amorphous SiO$_{2}$ surface carrying 4.1 × 10¹⁴ OH/cm², band of the rock of CH3 bonded to C (mixed with the C-C stretch of CH3 bonded to C; one mode per cell) at the reacting site before the step (O)2Hf(NEtMe)2* + H2O → (O)2Hf(NEtMe)(OH)* + HNEtMe (earlier: Hf(NEtMe)4 binds at O-H and loses NEtMe as HNEtMe, then the grafted group loses NEtMe as HNEtMe to another O-H), simulation cell of 1.5 nm²
functional: PBEsol
remark: such values missed their lab check in r2SCAN+rVV10; one small patch, and a learned potential made the glass
vibrational frequency in the harmonic approximation: 1049 cm-1